Calculated properties

Q: What does r2SCAN+rVV10 give for the reaction O-H* + SiH3(NiPr2) → O-SiH2(NiPr2)* + H2 (first ligand exchange) on amorphous SiO₂ surface with 4.1 OH groups per square nanometer (1.45 nm² supercell) (remark: not checked against measurements; includes a rearrangement after desorption; one patch of a glass that a learned potential made)?
A: The desorption energy of the gaseous product is -0.20 eV.

Task: estimate the r²SCAN result for an O atom (bonded to 1 In and 2 Ga; 3.86 Å from the defect) at interstitial H (charge +1; as a hydroxyl; nearest metals Ga at 2.5 Å, Ga at 2.5 Å, Zn at 2.6 Å, In at 2.9 Å and In at 3.2 Å) in amorphous InGaZnO4 of low density (4.75 g/cm³) (remark: not checked against measurements; a learned potential made the glass; the structure isn't a minimum in HSE06; without the cell's charged background, about 0.2 eV higher per unit of positive charge; with the core hole its sign may differ).
Answer: initial-state O 1s binding-energy shift (relative to its element's mean in the defect-free film) 0.15 eV and initial-state O 1s binding-energy shift (relative to the same atom without the defect) 0.21 eV